AlGa₃O₆ (space group Cm)
functional: MACE-MPA-0+D3(BJ) (machine-learned potential)
mixing energy relative to Ga₂O₃ and Al₂O₃ in the C2/m structure: 0.084 meV atom⁻¹

Al₃GaO₆ (space group Cm)
functional: DFT (PBE)
remark: doubtful: it includes the strain energy of another functional's geometry
mixing energy relative to Ga₂O₃ and Al₂O₃ in the C2/m structure: 2.056 meV atom⁻¹